Simulation summary

## Pb2SnF8 (C2/m, monoclinic)
DFT-PBEsol results
electron band mass: 0.93 mₑ

## Na3BaCa2P2Sb (Amm2, orthorhombic)
DFT-PBEsol results
remark: doubtful
electron band mass: 0.47 mₑ

## CaMg2AsP (P-3m1), 2 + 2 superlattice
DFT-r2SCAN results
electron band mass: 0.43 mₑ

## MgZn2Se3 (Pmn21, orthorhombic)
DFT-r2SCAN results
electron band mass: 0.16 mₑ

## InSi3C3N (Pm, monoclinic)
DFT-r2SCAN results
electron band mass: 0.43 mₑ

## Ca2Mg2PAsI2 (P2/m, monoclinic)
DFT-r2SCAN results
electron band mass: 0.32 mₑ

## KGaO2 (Pna21, orthorhombic)
HISS results
electron band mass: 0.41 mₑ

## K2CaCdSb2 (P-4m2, tetragonal)
DFT-PBEsol results
electron band mass: 0.11 mₑ

## Y2AlGaW2O12 (P-3, trigonal)
DFT-r2SCAN results
electron band mass: 1.13 mₑ

## MgLaNO (Pmc21, orthorhombic)
DFT-PBEsol results
electron band mass: 0.35 mₑ

## K4SiGeAs4 (I222, orthorhombic)
r2SCAN+D3(BJ) results
electron band mass: 1.14 mₑ

## Cd7S4Te2Se (Imm2, orthorhombic)
DFT-r2SCAN results
electron band mass: 0.12 mₑ

## In3AlO6 (R3)
DFT-r2SCAN results
electron band mass: 0.24 mₑ

## LaScAg2F8 (I4/mmm, tetragonal)
DFT-PBEsol results
electron band mass: 0.58 mₑ

## RbAg2H2F (I4/mmm, tetragonal)
DFT-r2SCAN results
electron band mass: 0.54 mₑ

## SrYAgTe3 (Cmcm, orthorhombic)
DFT-r2SCAN results
electron band mass: 0.62 mₑ

## Lu2Hf2O7 (C2/m)
BLYP results
electron band mass: 0.47 mₑ

## Au2In2TeSe3 (P1, triclinic)
DFT (LDA) results
electron band mass: 0.61 mₑ

## CsRbKSb (F-43m, cubic)
PBEsol+D3 results
electron band mass: 0.14 mₑ

## ScAgSSe (R3m, rhombohedral)
DFT (LDA) results
remark: doubtful
electron band mass: 0.66 mₑ

## Cd2ZnSeTe2 (P3m1, trigonal)
EV93 results
electron band mass: 0.12 mₑ

## SrInAlTe4 (P4/nbm, tetragonal)
TASK results
electron band mass: 0.23 mₑ

## HgZn5Se2Te4 (P3m1, trigonal)
DFT-PBEsol results
remark: doubtful: the gap is so narrow that the bands may be inverted
electron band mass: 0.05 mₑ

## Sc3InS6 (R3, rhombohedral)
DFT-r2SCAN results
electron band mass: 0.77 mₑ

## PbCd2Te3 (Cc)
HISS+SOC results
electron band mass: 0.68 mₑ

## wolframite-type MgMoO4
DFT-HSE06 results
electron band mass: 1.71 mₑ

## NaAgTe (F-43m)
AM05 results
electron band mass: 0.07 mₑ

## CaOF (C2/m, monoclinic)
LMBJ results
remark: doubtful
electron band mass: 3.11 mₑ

## Mg3ZnS4 (R-3m, rhombohedral)
DFT (LDA) results
electron band mass: 0.30 mₑ

## Sr3BeN2O (P4/mmm, tetragonal)
DFT-r2SCAN results
electron band mass: 0.32 mₑ

## BaMgOS (P63mc, hexagonal)
mTASK results
electron band mass: 0.77 mₑ

## Mg3Ga3Si2TaO14 (P321, trigonal)
r2SCAN+D3(BJ) results
electron band mass: 0.62 mₑ